Within r2SCAN+rVV10, the (001) face of LaB2O4Cl (P-1) is found to have a surface energy of 0.42 J/m².